1. Cd3Hg2SeTe4 [Imm2]: DFT (r2SCAN) ΔHf -0.43 eV per atom
2. CoCu [#166]: rev-vdW-DF2 N(E) within ~0.2 eV of EF 0.669 states/eV per atom, ⟨vF⟩ 4.124 10⁵ m/s, spin polarisation of the electronic states near the Fermi level -51.47 %, largest atomic spin magnetic moment 1.551 μB
3. MgV2HfO6 [R3], Sb substituting for Hf, 1 in 4: DFT-PBEsol (remark: doubtful: the cell isn't fully relaxed) cell spin magnetic moment 16.86 μB, largest atomic spin magnetic moment 1.688 μB
4. FeRhCo2 [#119], Mn_Rh center, 1 out of 8: DFT-PBEsol (remark: doubtful) N(E) within ~0.4 eV of EF 1.403 states/eV per atom, spin polarisation of the electronic states near the Fermi level -6.87 %, cell spin magnetic moment 39.87 μB, largest atomic spin magnetic moment 2.687 μB
5. TiRuO3 [#148], V_Ru× center, 40 atoms per supercell: DFT (r2SCAN) average outward relaxation of the first-neighbor shell around the defect 0.089 Å, largest host-atom relaxation distance 0.182 Å
6. hafnium pentatelluride (HfTe5) [#63], Sc_Hf center, 1 out of 6: r2SCAN+rVV10 a 3.980 Å, b-axis lattice constant 14.86 Å, c-axis lattice parameter 13.68 Å, ⟨d⟩ from the doped site to its 8 NNs 2.992 Å, change in average atomic volume 0.567 %
7. ordered Mg0.5Hg0.25Zn0.25S [#121]: DFT-PBEsol me* 0.19 m₀
8. La2NSeF [#12]: DFT (r2SCAN) mean atomic volume 22.1 Å3/atom
9. L10 NiPt [P4/mmm], W substituting for Pt, 1 in 16: DFT (r2SCAN) a 2.703 Å, c-axis lattice parameter 3.577 Å, ⟨d⟩ from the doped site to its 12 NNs 2.608 Å, change in average atomic volume -0.403 %
10. In4Ga2PAs5 [#5], V_Ga× center, 36 atoms per supercell: DFT (r2SCAN) computed widest gap in the density of states around EF 0.414 eV, computed energy of the lowest unoccupied state relative to the highest occupied state 0.000 eV
11. nickel stannate (NiSnO3) [#161]: DFT-PBEsol largest atomic spin magnetic moment 1.388 μB
12. BaPdAg2 [#166]: PET-MAD-S 1.6 (machine-learned potential) (remark: without LO-TO splitting) highest Γ-point phonon frequency 178 1/cm
13. ThFe2Ge2(101) [#139], d_slab = 11.3 Å: DFT (r2SCAN) (remark: doubtful: the reference from which the result counts may be unsound) specific surface energy 0.95 J m⁻²
14. ordered Sc0.5In0.5N [#156]: HISS computed bandgap 2.81 eV
15. Mn2CoO6, V_O× center (next to 1 Co and 2 Mn) in a sheet, 27 atoms per supercell: HISS (remark: not the ground state; doubtful: the cell's symmetry or starting geometry may have kept it from a lower structure) electron affinity χ 6.86 eV
16. Co3PtNi2(100) [#12], d_slab = 11.4 Å: DFT (LDA) (remark: doubtful: it includes the strain energy of another functional's geometry) specific surface energy 2.99 J m⁻²